Relaxed structures from a DFT study of N on S's site at the Zn core of the 30° Shockley partial in ZnS (F-43m)

They can include metastable forms and reference structures, such as a clean host or a free molecule. Learned potentials proposed many of the starting structures, and made any amorphous part.

The defect in the dipole's cell (NS287Zn288, charge -1), relaxed in r2SCAN:
576
Lattice="20.4859 -18.6917 0.9476 19.2474 18.6917 -1.1336 0 0 15.2456" pbc="T T T"
S 23.654 8.966 -0.484
Zn 12.686 9.67 -0.459
Zn 25.834 9.759 -0.547
S 12.695 12.034 -0.459
S 25.886 12.07 -0.49
S 21.523 5.885 -0.408
Zn 17.126 6.603 -0.385
Zn 23.699 6.66 -0.422
S 17.171 8.932 -0.421
S 19.332 11.976 -0.399
Zn 14.926 12.784 -0.394
Zn 21.506 12.82 -0.425
Zn 21.598 3.574 -0.295
S 21.552 15.162 -0.339
Zn 17.189 15.918 -0.301
S 24.022 -0.396 -0.073
Zn 19.609 0.408 -0.09
Zn 26.148 0.449 -0.104
Zn 12.996 0.333 -0.022
S 22.007 -3.499 0.093
Zn 17.559 -2.717 0.091
Zn 24.197 -2.732 0.116
S 15.393 -3.514 0.167
S 28.749 -3.446 0.222
Zn 28.741 -5.835 0.311
S 13.263 -6.651 0.356
Zn 11.03 -2.73 0.387
Zn 30.992 -2.783 0.541
Zn 8.838 -5.842 0.552
S 35.443 -3.553 0.627
S 8.838 -3.544 0.638
Zn 4.512 -2.721 0.739
S 4.583 -0.382 0.849
S 31.175 -0.402 0.809
S 37.771 -0.424 0.759
Zn 35.607 0.374 0.803
Zn 2.423 0.4 0.914
Zn 9.137 0.305 0.961
S 35.745 2.706 0.983
Zn 4.837 3.511 1.094
Zn 31.465 3.604 1.114
S 9.33 2.675 1.221
S 31.443 5.897 1.182
Zn 29.25 0.63 1.318
S 29.251 2.874 1.349
Zn 7.127 6.589 1.255
S 11.569 5.764 1.416
Zn 27.005 6.699 1.351
S 13.805 8.907 1.448
S 20.399 8.948 1.446
S 26.986 8.997 1.351
Zn 24.798 12.862 1.426
Zn 11.581 3.375 1.464
S 18.247 5.829 1.545
S 24.844 5.864 1.475
Zn 13.78 6.548 1.491
Zn 20.444 6.631 1.518
Zn 16.04 9.669 1.467
Zn 22.589 9.72 1.45
S 16.019 12.021 1.512
S 22.606 12.057 1.49
Zn 18.249 12.766 1.496
S 16.123 2.71 1.609
S 22.724 2.737 1.625
Zn 18.305 3.504 1.631
Zn 24.873 3.557 1.554
S 18.268 15.126 1.591
Zn 20.477 15.944 1.572
S 20.733 -0.393 1.831
S 27.322 -0.384 1.832
Zn 16.316 0.381 1.819
Zn 22.888 0.418 1.811
S 14.171 -0.41 1.888
S 23.085 -15.949 2.026
S 18.689 -3.504 2.005
S 25.356 -3.487 2.041
Zn 20.868 -2.722 1.985
Zn 18.709 -15.179 2.059
S 18.763 -12.846 2.128
S 25.377 -12.83 2.119
Zn 20.973 -12.056 2.102
S 20.988 -9.718 2.121
Zn 23.195 -8.945 2.128
S 16.555 -6.618 2.147
S 23.186 -6.6 2.092
Zn 18.742 -5.83 2.09
Zn 25.391 -5.843 2.131
Zn 27.565 -2.752 2.09
Zn 14.258 -2.727 2.069
Zn 14.407 -12.04 2.211
S 14.388 -9.733 2.248
S 27.627 -9.736 2.195
Zn 16.581 -8.936 2.166
S 29.852 -6.613 2.234
Zn 29.847 -8.989 2.285
Zn 12.15 -5.868 2.268
S 12.124 -3.582 2.257
Zn 9.944 -8.932 2.386
S 9.948 -6.632 2.44
Zn 32.083 -5.893 2.389
S 32.111 -3.525 2.45
Zn 34.358 -2.783 2.535
S 5.58 -3.509 2.635
Zn 7.791 -2.698 2.564
S 7.836 -0.389 2.748
S 34.48 -0.43 2.698
Zn 32.352 0.424 2.738
Zn 38.881 0.382 2.672
S 1.317 -0.401 2.812
Zn 5.706 0.401 2.759
Zn 34.696 3.519 2.899
S 5.933 2.745 3.001
S 32.48 2.734 3.003
Zn 8.206 3.434 3.112
Zn 30.34 6.683 3.102
S 8.226 5.809 3.168
S 28.135 5.931 3.247
Zn 28.108 3.647 3.265
Zn 10.456 6.543 3.304
S 10.469 8.918 3.254
Zn 12.693 9.669 3.345
Zn 25.888 9.766 3.279
S 25.894 12.075 3.322
S 12.768 2.669 3.413
S 14.915 5.804 3.413
S 21.548 5.842 3.445
Zn 17.12 6.581 3.441
Zn 23.723 6.646 3.385
S 17.11 8.92 3.409
S 23.704 8.961 3.367
Zn 19.321 9.695 3.373
S 12.699 12.033 3.351
S 19.32 12.035 3.431
Zn 14.928 12.783 3.417
Zn 21.522 12.833 3.4
S 26.001 2.75 3.467
Zn 14.958 3.458 3.492
Zn 21.609 3.522 3.531
S 21.553 15.17 3.472
Zn 17.192 15.912 3.502
S 19.441 2.718 3.554
S 10.935 -0.539 3.7
S 17.447 -0.399 3.741
S 24.019 -0.395 3.736
Zn 19.608 0.396 3.723
Zn 26.146 0.448 3.707
Zn 12.995 0.33 3.789
Zn 22 -15.173 3.935
S 22.006 -3.499 3.904
Zn 17.558 -2.723 3.903
Zn 24.196 -2.732 3.926
S 19.78 -15.97 3.958
S 22.064 -12.832 4.004
Zn 17.682 -12.055 4.041
Zn 24.284 -12.059 4.024
S 24.306 -9.71 4.037
Zn 19.881 -8.942 4.027
S 19.862 -6.61 3.998
S 26.526 -6.593 4.049
Zn 22.057 -5.837 3.991
S 15.391 -3.517 3.978
S 28.749 -3.446 4.034
S 15.477 -12.852 4.107
S 17.681 -9.728 4.067
Zn 26.525 -8.957 4.093
Zn 15.436 -5.832 4.055
Zn 28.741 -5.835 4.123
Zn 13.276 -8.954 4.162
S 13.262 -6.652 4.166
Zn 11.033 -2.731 4.2
S 11.068 -9.709 4.279
Zn 8.848 -5.837 4.364
S 35.445 -3.555 4.437
S 8.84 -3.541 4.45
Zn 30.992 -2.783 4.354
Zn 4.515 -2.713 4.552
S 31.175 -0.402 4.621
S 37.772 -0.428 4.568
Zn 35.609 0.372 4.614
S 4.584 -0.376 4.661
Zn 2.422 0.402 4.725
Zn 9.138 0.307 4.774
S 35.746 2.704 4.794
Zn 4.838 3.512 4.906
Zn 31.464 3.604 4.925
S 9.329 2.676 5.033
S 31.442 5.897 4.993
Zn 29.25 0.631 5.129
Zn 7.128 6.59 5.066
S 29.249 2.875 5.16
S 11.567 5.762 5.228
Zn 27.011 6.696 5.167
S 27.004 8.996 5.179
Zn 24.807 12.865 5.241
Zn 11.579 3.373 5.277
S 24.847 5.863 5.292
Zn 13.777 6.543 5.308
S 13.788 8.903 5.267
S 20.403 8.946 5.323
Zn 16.005 9.672 5.318
Zn 22.597 9.735 5.283
S 16.014 12.022 5.33
S 22.609 12.062 5.307
Zn 18.232 12.796 5.345
S 16.122 2.708 5.421
Zn 18.305 3.494 5.447
Zn 24.878 3.553 5.37
S 18.243 5.824 5.363
Zn 20.432 6.619 5.352
S 18.265 15.143 5.409
Zn 20.479 15.948 5.388
S 22.731 2.725 5.451
S 20.732 -0.397 5.644
S 27.321 -0.382 5.643
Zn 16.315 0.379 5.632
Zn 22.891 0.406 5.628
S 14.17 -0.411 5.7
S 23.085 -15.948 5.838
S 18.688 -3.506 5.817
Zn 20.867 -2.725 5.798
Zn 18.709 -15.18 5.871
S 18.763 -12.847 5.94
S 25.378 -12.829 5.93
Zn 20.973 -12.056 5.913
S 20.987 -9.718 5.932
Zn 23.195 -8.944 5.939
S 23.186 -6.599 5.904
Zn 18.741 -5.832 5.901
Zn 25.391 -5.841 5.942
S 25.355 -3.484 5.853
Zn 27.563 -2.751 5.901
Zn 14.259 -2.727 5.881
Zn 14.406 -12.04 6.023
S 27.631 -9.736 6.006
Zn 16.579 -8.938 5.977
S 16.554 -6.619 5.959
S 29.854 -6.613 6.045
S 14.385 -9.733 6.06
Zn 29.853 -8.989 6.096
Zn 12.153 -5.867 6.081
S 12.126 -3.582 6.069
Zn 9.959 -8.931 6.204
Zn 32.086 -5.895 6.201
S 9.951 -6.63 6.254
S 32.114 -3.526 6.261
Zn 34.362 -2.785 6.347
S 5.58 -3.507 6.447
Zn 7.793 -2.696 6.377
S 34.482 -0.431 6.509
Zn 32.354 0.423 6.548
Zn 38.879 0.378 6.484
S 1.317 -0.398 6.624
S 7.837 -0.388 6.561
Zn 5.706 0.403 6.572
Zn 34.697 3.519 6.709
S 5.933 2.746 6.813
S 32.48 2.734 6.813
Zn 8.206 3.435 6.925
Zn 30.341 6.684 6.916
S 8.226 5.809 6.98
Zn 28.109 3.647 7.08
S 28.136 5.931 7.063
Zn 10.456 6.543 7.119
S 10.468 8.918 7.07
Zn 25.888 9.766 7.101
S 25.893 12.075 7.137
S 12.768 2.669 7.225
S 14.915 5.804 7.226
Zn 23.724 6.647 7.205
S 17.11 8.919 7.232
S 23.704 8.962 7.187
Zn 12.692 9.669 7.173
S 12.699 12.032 7.165
Zn 14.927 12.782 7.242
Zn 21.522 12.832 7.229
S 26.001 2.751 7.283
Zn 14.958 3.457 7.307
S 21.548 5.842 7.265
Zn 17.12 6.58 7.27
Zn 19.321 9.695 7.275
S 19.319 12.036 7.253
S 21.553 15.17 7.286
Zn 17.192 15.911 7.33
S 19.441 2.718 7.368
Zn 21.609 3.523 7.353
S 10.935 -0.54 7.512
Zn 19.608 0.396 7.536
Zn 26.146 0.449 7.521
S 17.447 -0.399 7.553
S 24.019 -0.393 7.556
Zn 12.995 0.33 7.602
Zn 21.999 -15.174 7.747
S 22.006 -3.498 7.717
Zn 17.558 -2.723 7.716
Zn 24.195 -2.73 7.741
S 19.78 -15.972 7.77
S 22.064 -12.832 7.815
Zn 24.283 -12.06 7.835
S 24.306 -9.71 7.848
Zn 19.881 -8.942 7.839
S 19.862 -6.61 7.81
Zn 22.057 -5.836 7.803
S 15.391 -3.517 7.791
S 28.75 -3.446 7.844
S 15.477 -12.853 7.918
Zn 17.681 -12.055 7.852
S 17.681 -9.728 7.878
Zn 26.525 -8.957 7.902
S 26.526 -6.593 7.859
Zn 15.436 -5.831 7.868
Zn 28.741 -5.835 7.933
Zn 13.277 -8.954 7.977
S 13.263 -6.652 7.98
Zn 11.033 -2.731 8.012
S 11.07 -9.709 8.099
Zn 8.848 -5.838 8.178
Zn 30.992 -2.783 8.163
S 35.445 -3.556 8.252
S 8.84 -3.541 8.262
Zn 4.515 -2.714 8.367
S 31.176 -0.402 8.431
S 37.773 -0.429 8.383
Zn 35.609 0.372 8.426
S 4.584 -0.376 8.473
Zn 2.422 0.402 8.539
Zn 9.139 0.307 8.587
S 35.746 2.704 8.605
Zn 4.837 3.511 8.718
Zn 31.465 3.603 8.736
S 9.33 2.676 8.846
S 31.444 5.896 8.805
Zn 29.251 0.63 8.939
Zn 7.127 6.589 8.878
S 29.251 2.873 8.97
S 11.57 5.763 9.041
Zn 27.006 6.7 8.983
S 26.99 8.998 9.006
Zn 11.582 3.375 9.091
S 24.845 5.866 9.109
Zn 13.781 6.548 9.125
S 13.805 8.906 9.086
Zn 22.59 9.719 9.118
S 16.018 12.019 9.148
S 22.606 12.056 9.125
Zn 24.797 12.861 9.057
S 16.123 2.71 9.233
Zn 24.874 3.559 9.185
S 18.246 5.829 9.18
Zn 20.443 6.632 9.186
S 20.399 8.949 9.199
Zn 16.04 9.667 9.168
Zn 18.247 12.765 9.194
S 18.268 15.125 9.228
Zn 20.477 15.943 9.206
S 22.724 2.741 9.279
Zn 18.305 3.503 9.263
Zn 16.316 0.381 9.444
Zn 22.887 0.421 9.445
S 14.171 -0.411 9.512
S 20.733 -0.392 9.458
S 27.322 -0.384 9.455
S 23.084 -15.948 9.649
S 18.689 -3.503 9.629
Zn 20.868 -2.721 9.61
Zn 18.709 -15.18 9.682
S 25.377 -12.83 9.742
Zn 20.973 -12.056 9.724
S 20.988 -9.718 9.743
Zn 23.195 -8.945 9.75
S 23.186 -6.6 9.715
Zn 18.742 -5.83 9.713
S 25.356 -3.486 9.664
Zn 27.565 -2.751 9.712
Zn 14.259 -2.727 9.693
S 18.763 -12.847 9.751
Zn 14.408 -12.041 9.834
S 27.627 -9.736 9.817
Zn 16.581 -8.936 9.789
S 16.556 -6.617 9.771
Zn 25.391 -5.842 9.753
S 14.389 -9.733 9.872
Zn 29.847 -8.989 9.908
S 29.852 -6.613 9.856
Zn 12.151 -5.869 9.893
S 12.125 -3.582 9.881
Zn 9.946 -8.932 10.021
Zn 32.083 -5.893 10.013
S 9.949 -6.631 10.067
S 32.112 -3.525 10.072
Zn 34.359 -2.784 10.159
Zn 7.791 -2.698 10.189
S 5.579 -3.509 10.259
S 34.481 -0.43 10.32
Zn 38.881 0.382 10.296
S 1.317 -0.401 10.436
S 7.837 -0.39 10.372
Zn 5.706 0.4 10.386
Zn 32.353 0.424 10.359
Zn 34.697 3.519 10.521
S 5.932 2.744 10.625
S 32.481 2.734 10.625
Zn 8.206 3.433 10.737
Zn 30.341 6.683 10.727
S 8.225 5.808 10.791
Zn 28.111 3.646 10.89
S 28.138 5.929 10.874
Zn 10.455 6.542 10.929
S 10.464 8.918 10.879
Zn 25.835 9.759 10.928
S 25.885 12.07 10.95
S 12.773 2.671 11.038
S 14.922 5.808 11.038
Zn 23.702 6.665 11.012
S 23.655 8.97 11.042
Zn 12.686 9.67 10.977
S 12.696 12.033 10.975
S 26.004 2.75 11.093
Zn 14.964 3.464 11.121
S 21.527 5.888 11.115
Zn 17.126 6.601 11.096
S 17.17 8.929 11.063
S 19.33 11.978 11.083
Zn 14.926 12.783 11.054
Zn 21.506 12.819 11.056
S 21.552 15.161 11.099
Zn 17.189 15.917 11.134
S 19.444 2.729 11.18
Zn 21.597 3.576 11.179
S 10.936 -0.539 11.325
Zn 19.609 0.409 11.349
Zn 26.147 0.449 11.331
S 17.45 -0.393 11.365
S 24.021 -0.395 11.363
Zn 12.996 0.332 11.414
Zn 19.485 9.582 11.351
S 22.007 -3.498 11.527
Zn 17.559 -2.717 11.527
S 19.78 -15.97 11.581
Zn 22 -15.174 11.559
S 22.064 -12.832 11.627
Zn 24.283 -12.06 11.647
S 19.863 -6.61 11.621
Zn 22.058 -5.836 11.614
S 15.393 -3.514 11.602
Zn 24.196 -2.731 11.551
S 15.478 -12.852 11.729
Zn 17.682 -12.055 11.663
S 17.682 -9.728 11.69
S 24.305 -9.71 11.659
Zn 26.524 -8.958 11.714
Zn 19.882 -8.942 11.65
S 26.526 -6.594 11.67
Zn 15.437 -5.829 11.679
Zn 28.741 -5.835 11.744
S 28.75 -3.446 11.656
Zn 13.279 -8.953 11.787
S 13.264 -6.651 11.791
Zn 11.031 -2.731 11.824
S 11.073 -9.71 11.908
Zn 8.838 -5.842 11.991
Zn 30.992 -2.783 11.975
S 35.443 -3.553 12.062
S 8.838 -3.544 12.074
Zn 4.512 -2.721 12.181
S 31.176 -0.402 12.243
S 37.771 -0.424 12.192
Zn 35.607 0.374 12.237
S 4.583 -0.382 12.285
Zn 2.423 0.4 12.35
Zn 9.137 0.302 12.4
S 35.745 2.706 12.417
Zn 4.837 3.511 12.53
Zn 31.465 3.604 12.548
S 31.444 5.896 12.616
S 9.329 2.673 12.657
Zn 7.127 6.589 12.689
Zn 29.251 0.63 12.752
S 29.252 2.873 12.782
Zn 27.001 6.695 12.79
S 26.997 8.994 12.802
Zn 11.58 3.373 12.9
S 11.567 5.762 12.851
S 24.843 5.867 12.915
Zn 13.779 6.546 12.931
S 13.789 8.905 12.889
N 20.411 8.941 12.945
Zn 22.241 9.614 12.918
Zn 16.018 9.658 12.941
S 22.581 11.992 12.932
Zn 24.759 12.826 12.865
S 16.143 2.729 13.044
Zn 24.875 3.563 12.992
S 18.295 5.876 12.985
Zn 20.419 6.994 12.966
S 16.017 12.02 12.953
Zn 18.249 12.79 12.969
S 18.264 15.142 13.033
Zn 20.477 15.945 13.012
S 22.731 2.734 13.074
Zn 18.326 3.552 13.069
S 14.178 -0.402 13.323
S 20.733 -0.393 13.267
S 27.323 -0.384 13.266
Zn 16.322 0.398 13.254
Zn 22.889 0.417 13.251
S 18.689 -3.503 13.44
Zn 20.868 -2.72 13.421
S 23.085 -15.949 13.461
Zn 18.709 -15.18 13.494
Zn 20.973 -12.056 13.536
S 23.186 -6.6 13.526
Zn 18.742 -5.83 13.524
S 25.356 -3.487 13.475
Zn 27.565 -2.752 13.524
Zn 14.261 -2.72 13.503
S 18.764 -12.846 13.562
S 25.377 -12.83 13.553
Zn 14.408 -12.04 13.646
S 20.988 -9.718 13.555
S 27.627 -9.736 13.629
Zn 16.582 -8.936 13.6
Zn 23.195 -8.945 13.562
S 16.556 -6.617 13.582
Zn 25.391 -5.843 13.565
S 14.389 -9.733 13.683
Zn 29.847 -8.989 13.719
S 29.851 -6.613 13.668
Zn 12.152 -5.866 13.704
S 12.128 -3.579 13.692
Zn 9.949 -8.931 13.826
Zn 32.082 -5.893 13.824
S 9.95 -6.631 13.877
S 32.112 -3.525 13.884
Zn 34.359 -2.782 13.97
Zn 7.779 -2.709 14
S 5.569 -3.533 14.07
S 34.481 -0.429 14.132
Zn 38.88 0.381 14.107
S 1.316 -0.399 14.247
S 7.833 -0.398 14.183
Zn 5.706 0.4 14.195
Zn 32.353 0.424 14.171
Zn 34.697 3.52 14.333
S 5.933 2.743 14.436
S 32.48 2.734 14.437
Zn 8.206 3.434 14.547
Zn 30.34 6.683 14.537
Zn 19.488 9.583 14.541
S 8.224 5.808 14.603
Zn 28.11 3.646 14.701
S 28.137 5.929 14.683
Zn 10.455 6.543 14.739
S 10.464 8.918 14.691
S 12.773 2.672 14.847
S 14.922 5.809 14.846
S 26.004 2.75 14.902
Zn 14.964 3.464 14.924
S 19.444 2.729 14.987
S 10.936 -0.538 15.133
S 17.45 -0.393 15.175
S 19.78 -15.97 15.393
Zn 21.999 -15.174 15.37
S 22.064 -12.832 15.438
S 19.863 -6.61 15.432
Zn 22.058 -5.836 15.425
S 15.478 -12.852 15.541
Zn 17.682 -12.054 15.475
Zn 24.283 -12.06 15.458
S 17.682 -9.728 15.501
S 24.305 -9.71 15.471
Zn 26.524 -8.958 15.526
Zn 19.881 -8.942 15.462
S 26.526 -6.594 15.482
Zn 15.437 -5.829 15.49
Zn 13.278 -8.953 15.598
S 11.072 -9.71 15.716
